Simulation summary

- LaNi2Sn2 (space group I4/mmm): DFT-r2SCAN cell length a 4.465 Å, unit cell dimension c 10.446 Å; vs measured: a = 4.461, c = 10.19 Å (CeAl2Ga2 type)